DFT results

When CuIrCs4C4 in P-3m1, trigonal is calculated with HSE03, the computed VBM–CBM gap is 1.31 eV.
We ran r²SCAN on the orthorhombic FeB4(010) surface (7.9 Å thick film) and found that its electronic DOS in a window of about ±0.2 eV centered on the Fermi energy is 0.295 states/eV per atom, its degree of spin polarisation around EF is -33.03 % and its highest spin magnetic moment among all atomic sites is 1.106 Bohr magnetons.
We ran LDA on the Pb3SeTe2(10-10) surface in P-3m1, trigonal (11.6 Å thick film) and found that its E_vac − E_CBM is 4.42 eV.
When the tetragonal ZrOS(100) surface in P4/nmm, tetragonal (9.0 Å thick film) is calculated with LDA, the ionisation energy is 6.24 eV.
When the SnTiS4(110) surface in Imma, orthorhombic (5.1 Å thick film) is calculated with PBEsol, the E_vac − E_CBM is 5.58 eV.
When ordered Na2Zn0.5Cd0.5S2 in I222, orthorhombic is calculated with PBEsol, the direction-averaged hole mass mh (harmonic mean) is 0.783 m_e, the isotropic shear modulus μ (Hill approximation) is 11.99 GPa, the isotropic Young's modulus in the Voigt–Reuss–Hill (VRH) scheme is 31.80 GPa, the highest zone-center phonon frequency of the computed cell is 301.8 cm⁻¹, the Poisson's ratio (Hill) is 0.326 and the aggregate compressional wave velocity VP is 3.944 km s⁻¹.
When the KCsS(110) surface in F-43m, cubic (5.5 Å thick film) is calculated with PBEsol, the surface energy is 0.17 J/m^2.
When ordered Zr0.25Ti0.75Ga0.25Al0.75 in Pm, monoclinic is calculated with PBE, the mean atomic volume is 16.9 A^3/atom.